Calculated properties

| compound | system | theory | result |
|---|---|---|---|
| pristine W(110) | reaction iPrOH → OiPr* + H* (by O-H scission; iPrOH = isopropanol), 1.13 nm² supercell | r²SCAN+rVV10 | O–H separation at the saddle point for the bond that breaks 1.18 Å; lower limit of the transition-state imaginary frequency 1211 cm-1; zero-point energy correction to the transition-state energy relative to the separated reactants -0.16 eV |
| bare Cu(111) | reaction phenol → OPh* + H* (by O-H scission), 0.88 nm² cell | r²SCAN+rVV10 | O–H separation at the saddle point for the bond that breaks 1.42 Å; lower limit of the transition-state imaginary frequency 1250 cm-1; zero-point energy correction to the transition-state energy relative to the separated reactants -0.25 eV |
| pristine Mo(110) | reaction Hthd → thd* + H* (by O-H scission; Hthd = 2,2,6,6-tetramethyl-3,5-heptanedione (enol)), 1.54 nm² supercell | r²SCAN+rVV10 | O–H separation at the saddle point for the bond that breaks 1.21 Å; lower limit of the transition-state imaginary frequency 1375 cm-1; zero-point energy correction to the transition-state energy relative to the separated reactants -0.31 eV |
| bare Co(0001) | reaction Hacac → acac* + H* (by O-H scission; Hacac = acetylacetone (enol)), 0.84 nm² cell | r²SCAN+rVV10 | O–H separation at the saddle point for the bond that breaks 1.36 Å; lower limit of the transition-state imaginary frequency 1309 cm-1 |